First-principles data

Crystal & System & Method & Remark & Highest harmonic wavenumber of the defect's atoms, with the host held [cm-1] & Mean Bader charge of that O [e] \\
\hline
one added water molecule (whole or as two hydroxyls) in amorphous Ga-Zn oxide (Ga:Zn = 5:1) & charge 0, as two hydroxyls, with O bonded to Ga at 1.93 Å, Ga at 2.10 Å, and O bonded to Ga at 1.90 Å, Ga at 1.97 Å & DFT (r2SCAN) & a learned potential made the glass & 3288 & -1.31 \\